crystal & symmetry & system & theory & remark & result \\
\hline
alpha-quartz silicon(IV) oxide & - & nearest-neighbor Sn_Si–Sn_Si pair & DFT-HSE06 & - & M_tot (q = 0) 0 μ_B \\
CuAu-I ordered In₀.₅Ga₀.₅As & - & nearest-neighbor Sn_In–Sn_In pair, an ordered alloy & DFT-HSE06 & Sn_In–Sn_In(+2) can rearrange into a lower defect & M_tot (q = +2) 0 μ_B \\
monoclinic HfO2 & P21/c & N on O's site next to S on O's site & DFT-HSE06 & the host may rearrange around N_O–S_O(+3); a level of N_O–S_O may be missing & M_tot (q = +3) 0 μ_B \\
ordered Hf₀.₅Zr₀.₅O₂ & No. 7 & nearest-neighbor Ga_Hf–Y_Zr pair, an ordered alloy & DFT-HSE06 & the host may rearrange around Ga_Hf–Y_Zr(+1) & M_tot (q = +1) 1 μ_B \\
4H-carborundum & No. 186 & nearest-neighbor C_Si–Cᵢ pair & DFT-HSE06 & another spin is within 0.1 eV & M_tot (q = 0) 0 μ_B \\
baddeleyite (zirconium(IV) oxide) & - & nearest-neighbor Hf_Zr–Fᵢ pair & DFT-HSE06 & Hf_Zr–F_i(+1) can rearrange into a lower defect; Hf_Zr–F_i can rearrange into a lower defect & M_tot (q = +1) 2 μ_B \\
diamond cubic Si & Fd-3m & Se on Si's site next to interstitial N & DFT-HSE06 & - & M_tot (q = +1) 0 μ_B \\
A-lanthanum sesquioxide & - & nearest-neighbor Si_La–Zr_La pair & DFT-HSE06 & - & M_tot (q = +2) 0 μ_B \\